First-principles data

Calculations on the reaction O-H* + SiMe2(nOct)(NMe2) → O-SiMe2(nOct)* + HNMe2 (SiMe2(nOct)(NMe2) = (dimethylamino)dimethyl(octyl)silane) on methylated a-SiO2 slab modeling SiOCH, bearing 2.8 Si-CH3 groups and 1.4 OH groups per nm² (supercell area 2.90 nm², p_gas = 10 Pa) with transition-state theory on ωB97M-V//r2SCAN+rVV10 (remark: r2SCAN+rVV10 missed its lab check on sticking probabilities; one patch of a glass that a learned potential made; the slab may have a lower form) yield a log10 of the net turnover frequency in s⁻¹ at 150 °C, neglecting competing reactions of 0.0, a log10 of the net turnover frequency in s⁻¹ at 250 °C, neglecting competing reactions of -1.0, a log10 of the net turnover frequency in s⁻¹ at 350 °C, neglecting competing reactions of -1.7 and a log10 of the net turnover frequency in s⁻¹ at 450 °C, neglecting competing reactions of -2.2.